Calculated properties

compound	symmetry	case	functional	remark	result	observed
YAuGe (yttrium gold germanide)	P6$_{3}$mc, #186	(11$\bar{2}$0) facet, film thickness 6.7 Å	r²SCAN	-	average DOS within approximately ±0.2 eV of the Fermi level 0.503 states/eV per atom	-
PtCoOSe	R3m, #160	(11$\bar{2}$0) facet, film thickness 7.9 Å	GGA-PBE	-	average DOS within approximately ±0.2 eV of the Fermi level 0.659 states/eV per atom	-
ThCr2Si2-type BaPd$_{2}$As$_{2}$	I4/mmm, #139	(100) facet, film thickness 4.4 Å	GGA-PBE	-	average DOS within approximately ±0.2 eV of the Fermi level 0.504 states/eV per atom	-
Sm (samarium)	P6$_{3}$/mmc, #194	-	GGA-PBE	-	average DOS within approximately ±0.2 eV of the Fermi level 7.020 states/eV per atom; mean magnitude of the group velocity on the Fermi surface 0.700 10⁵ m/s; spin polarisation near the Fermi level 82.18 %; maximum local spin moment 5.708 μB	Sm (phase not stated): ordered moment = 0.15 μB (for Sm, cubic sites, total moment (4f plus conduction), form factor extrapolated to zero angle, neutron diffraction)
Au-Ag compound AuAg	P$\bar{6}$m2, #187	(11$\bar{2}$0) facet, film thickness 7.2 Å	GGA-PBE	doubtful	average DOS within approximately ±0.2 eV of the Fermi level 0.337 states/eV per atom	-
ZrVC$_{2}$ (zirconium vanadium carbide)	P4/mmm, #123	-	GGA-PBE	-	average DOS within approximately ±0.2 eV of the Fermi level 0.473 states/eV per atom; mean magnitude of the group velocity on the Fermi surface 4.049 10⁵ m/s	-
Co-Cu-Al compound CoCuAl$_{2}$	Pmn2$_{1}$, #31	-	GGA-PBEsol	-	average DOS within approximately ±0.2 eV of the Fermi level 0.465 states/eV per atom	-
Pt-Au compound PtAu	P4/mmm, #123	(110) facet, film thickness 8.0 Å	GGA-PBE	doubtful: the k-mesh, or the interpolation on it, may be too coarse	average DOS within approximately ±0.2 eV of the Fermi level 0.860 states/eV per atom	-
WTiO4	Cmmm	-	r²SCAN	-	average DOS within approximately ±0.2 eV of the Fermi level 0.592 states/eV per atom	-
Mn-Fe-Co compound MnFe$_{2}$Co	P4mm, #99	(110) facet, film thickness 7.9 Å	r²SCAN	-	average DOS within approximately ±0.2 eV of the Fermi level 0.852 states/eV per atom; spin polarisation near the Fermi level -42.37 %; maximum local spin moment 3.537 μB	-
CdSnAs2	R-3m	(11-20) surface, 6.0 Å film	r²SCAN	-	average DOS within approximately ±0.2 eV of the Fermi level 0.788 states/eV per atom	-
Sc2BC2	-	(110) film, about 9 Å thick, with Li for the outermost Sc	vdW-DF-C09	-	average DOS within approximately ±0.2 eV of the Fermi level 0.366 states/eV per atom	-
theta-Al$_{2}$Cu	-	(100) facet, film thickness 12.0 Å	r²SCAN	doubtful	average DOS within approximately ±0.2 eV of the Fermi level 0.331 states/eV per atom	-
TaWMo	I4mm	(100) surface, 6.4 Å film	r²SCAN+rVV10	-	average DOS within approximately ±0.2 eV of the Fermi level 0.717 states/eV per atom	-
Li-Ga compound Li$_{3}$Ga$_{2}$	R$\bar{3}$m, #166	-	MS2	-	average DOS within approximately ±0.2 eV of the Fermi level 0.181 states/eV per atom	-
orthorhombic PtSi	Pnma	(010) surface, 3.6 Å film	LDA	-	average DOS within approximately ±0.2 eV of the Fermi level 0.628 states/eV per atom	-
CaPd$_{2}$As$_{2}$ (calcium palladium arsenide)	-	(100)-oriented slab, ≈9-Å-thick layer with the outermost As substituted by Si, indices in the ordered crystal's lattice basis	GGA-PBEsol	doubtful	average DOS within approximately ±0.2 eV of the Fermi level 0.582 states/eV per atom	-
NiPtGeSi	Pmn21	-	r²SCAN	-	average DOS within approximately ±0.2 eV of the Fermi level 0.283 states/eV per atom	-
SiO$_{2}$ (silica)	-	(100)-oriented slab, about 13 Å thick, with selenium in place of the outermost oxygen	GGA-PBE	doubtful	average DOS within approximately ±0.2 eV of the Fermi level 0.059 states/eV per atom	-
HfN (hafnium nitride)	P6$_{3}$/mmc, #194	-	WC	-	average DOS within approximately ±0.2 eV of the Fermi level 0.265 states/eV per atom	-
NbN (niobium nitride)	-	(10$\bar{1}$0)-oriented slab, about 8 Å thick, with tantalum in place of the outermost niobium	GGA-PBE	-	average DOS within approximately ±0.2 eV of the Fermi level 0.483 states/eV per atom	-
HfSnSe$_{4}$ (hafnium tin selenide)	P2/m, #10	two-dimensional structure, 3-layer-thick film	r²SCAN+rVV10	-	average DOS within approximately ±0.2 eV of the Fermi level 0.191 states/eV per atom	-
Sc-Ni-Sn compound Sc$_{2}$Ni$_{2}$Sn	P4/mbm, #127	(100) facet, film thickness 7.0 Å	LDA	-	average DOS within approximately ±0.2 eV of the Fermi level 0.726 states/eV per atom	-
CoNi3Si2	P21/m	(010) surface, 7.3 Å film	GGA-PBEsol	-	average DOS within approximately ±0.2 eV of the Fermi level 0.704 states/eV per atom	-